{"formula": "calcium iridium silicide (CaIrSi3)", "sg": "I4mm", "xc": "PBEsol, quasi-harmonic to first order", "mean linear thermal expansion at 300 K by PBEsol [10⁻⁶/K]": 9.6, "mean linear thermal expansion from 300 to 1000 K by PBEsol [10⁻⁶/K]": 10.5, "mean Grüneisen parameter at 300 K by PBEsol": 1.52}